Calculated properties

Crystal	Case	Theory	Result
gaseous InH2(OSiMe3)⁺	doublet, cation of: dihydrido(trimethylsiloxo)indium	ωB97X-D3(BJ)	In-H distance (center to ligand) 1.683 Å; In-O distance 2.070 Å; H-In-H angle 149 degrees; H-In-O angle 105 degrees
gaseous InHCl2⁺	doublet, cation of: dichlorohydridoindium	ωB97X-D3(BJ)	In-H distance 1.655 Å; In-Cl distance (center to ligand) 2.364 Å; Cl-In-Cl angle 69 degrees; Cl-In-H angle 146 degrees
gaseous InH2(NiPr2)⁺	doublet, cation of: (diisopropylamido)dihydridoindium	ωB97X-D3(BJ)	In-H distance (center to ligand) 1.685 Å; In-N distance 2.200 Å; H-In-H angle 146 degrees; H-In-N angle 107 degrees
gaseous InH(NMe2)2⁺	doublet, cation of: bis(dimethylamido)hydridoindium	ωB97X-D3(BJ)	In-H distance (center to ligand) 1.669 Å; shortest In-N distance (center to ligand) 1.952 Å; longest In-N distance (center to ligand) 2.236 Å; smallest H-In-N angle 106 degrees; largest H-In-N angle 150 degrees; N-In-N angle 104 degrees
gaseous InHCl⁺	singlet, cation of: chlorohydridoindium	ωB97X-D3(BJ)	In-H distance 1.647 Å; In-Cl distance 2.197 Å; Cl-In-H angle 180 degrees
gaseous InH2F	-	PBE0-D3(BJ)	In-H distance (centre to ligand) 1.703 Å; In-F distance (centre to ligand) 1.962 Å; intrinsic atomic orbital charge on the central In 0.98 e; Bader charge on the central In 1.38 e
gaseous InH2(SiH3)	-	PBE0-D3(BJ)	In-H distance (centre to ligand) 1.731 Å; In-Si distance (centre to ligand) 2.576 Å; intrinsic atomic orbital charge on the central In 0.48 e; Bader charge on the central In 0.88 e
gaseous InH2(NH2)⁻	doublet, anion of: amidodihydridoindium	ωB97X-D3(BJ)	In-H distance (center to ligand) 1.789 Å; In-N distance 2.144 Å; H-In-H angle 113 degrees; H-In-N angle 107 degrees
gaseous InH2(vinyl)	-	PBE0-D3(BJ)	In-H distance (centre to ligand) 1.725 Å; In-C distance (centre to ligand) 2.136 Å; intrinsic atomic orbital charge on the central In 0.67 e; Bader charge on the central In 1.16 e
gaseous [InH2Cl]2	-	PBE0-D3(BJ)	In-H distance (centre to ligand) 1.701 Å; In-Cl distance (centre to ligand) 2.558 Å; intrinsic atomic orbital charge on the central In 0.67 e; Bader charge on the central In 1.28 e; distance between the two central atoms 3.701 Å
gaseous InH3(CO)	-	PBE0-D3(BJ)	In-H distance (centre to ligand) 1.728 Å; In-C distance (centre to ligand) 2.569 Å; intrinsic atomic orbital charge on the central In 0.37 e; Bader charge on the central In 1.10 e
gaseous InH⁺	doublet, cation of: indium monohydride	ωB97X-D3(BJ)	In-H distance 1.810 Å
gaseous InH2(NMe3)⁺	singlet, cation of: dihydrido(trimethylamine)indium	ωB97X-D3(BJ)	In-H distance (center to ligand) 1.682 Å; In-N distance 2.245 Å; H-In-H angle 151 degrees; H-In-N angle 104 degrees
gaseous InHI⁺	singlet, cation of: hydridoiodoindium	ωB97X-D3(BJ)	In-H distance 1.659 Å; In-I distance 2.494 Å; H-In-I angle 180 degrees
gaseous InHEt2⁻	doublet, anion of: diethylhydridoindium	ωB97X-D3(BJ)	In-H distance (center to ligand) 1.803 Å; In-C distance (center to ligand) 2.229 Å; C-In-C angle 107 degrees; smallest C-In-H angle 109 degrees; largest C-In-H angle 111 degrees
gaseous InH3(PH3)	name: trihydrido(phosphine)indium	ωB97X-D3(BJ)	In-H distance (center to ligand) 1.728 Å; In-P distance 2.730 Å; H-In-H angle 119 degrees; H-In-P angle 96 degrees
gaseous InHFCl⁻	doublet, anion of: chlorofluorohydridoindium	ωB97X-D3(BJ)	In-H distance 1.784 Å; In-F distance 2.037 Å; In-Cl distance 2.472 Å; Cl-In-F angle 104 degrees; Cl-In-H angle 107 degrees; F-In-H angle 107 degrees
gaseous InH3(OMe2)	-	PBE0-D3(BJ)	In-H distance (centre to ligand) 1.732 Å; In-O distance (centre to ligand) 2.385 Å; intrinsic atomic orbital charge on the central In 0.46 e; Bader charge on the central In 1.16 e
gaseous InH3(NH3)	-	PBE0-D3(BJ)	In-H distance (centre to ligand) 1.737 Å; In-N distance (centre to ligand) 2.393 Å; intrinsic atomic orbital charge on the central In 0.41 e; Bader charge on the central In 1.12 e
gaseous InH(NMe2)2	-	PBE0-D3(BJ)	In-H distance (centre to ligand) 1.708 Å; In-N distance (centre to ligand) 2.018 Å; intrinsic atomic orbital charge on the central In 0.86 e; Bader charge on the central In 1.41 e
gaseous InHI2⁺	doublet, cation of: hydridodiiodoindium	ωB97X-D3(BJ)	In-H distance 1.665 Å; In-I distance (center to ligand) 2.647 Å; H-In-I angle 142 degrees; I-In-I angle 76 degrees
gaseous InH2(NHMe)⁻	doublet, anion of: dihydrido(methylamido)indium	ωB97X-D3(BJ)	In-H distance (center to ligand) 1.787 Å; In-N distance 2.135 Å; H-In-H angle 114 degrees; smallest H-In-N angle 106 degrees; largest H-In-N angle 107 degrees